Computed values

ωB97M-V//ωB97X-D3(BJ) run on NiF + O⁺ dissociation channel of isolated NiOF⁺ (remark: not checked against measurements; unsure, as CCSD(T) disagrees; the double hybrid and the other functionals disagree; a ground state's spin is unsure) finished: ΔE of dissociation at 0 K = 6.00 eV
ωB97M-V//ωB97X-D3(BJ) run on S⁻ + Br dissociation channel of gas-phase SBr⁻ (remark: not checked against measurements) finished: ΔE of dissociation at 0 K = 2.89 eV
ωB97M-V//ωB97X-D3(BJ) run on gas-phase dissociation SiCpMe3⁺ → SiMe3 + Cp⁺ (remark: not checked against measurements) finished: ΔE of dissociation at 0 K = 3.88 eV
ωB97M-V//ωB97X-D3(BJ) run on gas-phase dissociation InH2(NHMe)⁺ → InH(NHMe)⁺ + H (remark: not checked against measurements) finished: ΔE of dissociation at 0 K = 1.78 eV